crystal & space group & theory & shear modulus [GPa] & Young's modulus [GPa] \\
\hline
MoZnGa3 & R-3m & r2SCAN & 45 & 114 \\
CdAl2O4 & Pnma & r2SCAN & 113 & 289 \\
orthorhombic Ge1 S1 Se1 Sn1 & Pmc2₁, no. 26 & r2SCAN+rVV10 & 22 & 54 \\
triclinic Cu2 In2 S5 Sn1 & P1, no. 1 & r2SCAN+rVV10 & 23 & 61 \\